Ba2AgAl4Ge3 (No. 115) by r²SCAN => nearest-neighbour bond length d(Ag–Al) 2.66 Å, nearest-neighbour bond length d(Al–Ge) 2.66 Å, nearest-neighbour bond length d(Ba–Ag) 3.50 Å
LaAcS3 (No. 62) by r2SCAN+rVV10 => electron occupation of the 5d subshell per lanthanum atom 1.7, electron occupation of the 4f subshell per lanthanum atom 0.2, barycentre of the filled part of the La 4f band referenced to the valence band edge Ev -1.15 eV, electron occupation of the 6d subshell per actinium atom 1.8, electron occupation of the 5f subshell per actinium atom 0.5, barycentre of the filled part of the Ac 5f band referenced to the valence band edge Ev -2.86 eV
SrMgAg2Au4 (R-3m) by r²SCAN => bare intraband plasma frequency ħω_p 5.71 eV, smallest principal Drude plasma energy ħω_p 4.41 eV, energy of the lowest plasmon mode 7.22 eV, plasmonic quality factor −ε1/ε2 at 633 nm 1.0, αs (opaque sample) 26 %, luminous transmittance T_lum for a 10 nm thin film 34 %
NdNi2P2 (No. 139) by r²SCAN => DOS(EF) 0.34 per eV per atom
Mg3InSn4 (No. 123) by r²SCAN => EFG Vzz (In) 1.71 ×10²¹ V/m², EFG asymmetry parameter η at the In site 0.00, magnitude of CQ(In) 32.0 MHz, position of the highest-frequency peak in the indium NQR spectrum 5.33 MHz, EFG Vzz (Sn) -7.97 ×10²¹ V/m², EFG asymmetry parameter η at the Sn site 0.46
Y2NiRuGa4 (Amm2) by r²SCAN => reflectivity for light of wavelength 450 nm 45 %, reflectivity for light of wavelength 550 nm 51 %, reflectivity for light of wavelength 633 nm 54 %, reflectivity for light of wavelength 650 nm 54 %
K2SbB3O8 (No. 14) by r²SCAN => nearest-neighbour bond length d(B–O) 1.36 Å, nearest-neighbour bond length d(Sb–O) 1.94 Å, nearest-neighbour bond length d(K–O) 2.62 Å
NiRh3As2 (No. 72) by r²SCAN => Re(ε) at 633 nm 5.0, imaginary permittivity ε″ at 633 nm 21
Ca2GaSbSe5 (No. 36) by r2SCAN+rVV10 => band gap pressure coefficient -20.4 meV/GPa, calculated volumetric deformation potential of the energy gap 1.00 eV, calculated direct band gap deformation potential ∂Eg,dir/∂ln V 0.25 eV, bulk modulus 48.8 GPa
ordered AuGa0.5Al0.5 (No. 14) by r²SCAN => V/N 18.8 Å^3/atom
(HNO3)(XeF2) (Pnma) by r2SCAN+rVV10 => cohesive energy with SOC 2.77 eV/atom
Ba3Au8Bi3 (No. 12) by r2SCAN+rVV10 => dNN(Au–Au) 2.76 Å, nearest-neighbour bond length d(Au–Bi) 2.84 Å, nearest-neighbour bond length d(Ba–Au) 3.22 Å
LaMgRhSi2 (No. 119) by r²SCAN => bulk modulus B 109 GPa
Ni2Pt7 (No. 162) by r²SCAN (remark: metallic, and in good metals electrons carry most of the heat) => K/G 2.85, longitudinal sound velocity vL 4.39 km s⁻¹, vt 2.14 km s⁻¹, average acoustic velocity 2.41 km s⁻¹, θD 294 K, minimum lattice thermal conductivity κ_min 0.81 W/mK
La2Pt4ZnGe3 (No. 115) by r²SCAN => magnitude of CQ(Zn) 5.31 MHz, position of the highest-frequency peak in the zinc NQR spectrum 1.59 MHz
LiRhS2 (No. 164) by r²SCAN => V/N 15.7 Å^3/atom
SrYAgSe3 (No. 63) by r2SCAN+rVV10 => average electron effective mass 0.74 mₑ
Mn5B2As (I4/mcm) by r²SCAN => ΔEf -0.29 eV/atom
La3InO6 (No. 36) by r²SCAN => electron occupation of the 5p subshell per indium atom 0.7, barycentre of the filled part of the In 5p band referenced to the valence band edge Ev -2.22 eV, electron occupation of the 2p subshell per oxygen atom 4.8, barycentre of the filled part of the O 2p band referenced to the valence band edge Ev -1.24 eV
Mg2Au5Ge (Cmmm) by r²SCAN => ΔEf -0.29 eV/atom
Cs2PS5 (P-1) by r2SCAN+rVV10 => electron occupation of the 5p subshell per cesium atom 6.0, barycentre of the filled part of the Cs 5p band referenced to the valence band edge Ev -7.51 eV, electron occupation of the 3p subshell per phosphorus atom 2.8, electron occupation of the 3p subshell per sulfur atom 4.6, barycentre of the filled part of the S 3p band referenced to the valence band edge Ev -2.34 eV
ScZr14Ti (Amm2) by r²SCAN => EFG Vzz (Sc) -0.51 ×10²¹ V/m², EFG asymmetry parameter η at the Sc site 0.41, magnitude of CQ(Sc) 2.69 MHz, position of the highest-frequency peak in the scandium NQR spectrum 0.567 MHz, EFG Vzz (Ti) -0.81 ×10²¹ V/m², EFG asymmetry parameter η at the Ti site 0.36
Cr4ZnC2As (No. 187) by r²SCAN => EFG Vzz (Zn) -11.5 ×10²¹ V/m², EFG asymmetry parameter η at the Zn site 0.00, magnitude of CQ(Zn) 34.0 MHz, position of the highest-frequency peak in the zinc NQR spectrum 10.2 MHz, EFG Vzz (C) 0.17 ×10²¹ V/m², EFG asymmetry parameter η at the C site 0.00
Rb6HCl2F3 (No. 12) by r2SCAN+rVV10 => nearest-neighbour bond length d(Rb–F) 2.80 Å, nearest-neighbour bond length d(Rb–H) 3.05 Å, nearest-neighbour bond length d(Rb–Cl) 3.15 Å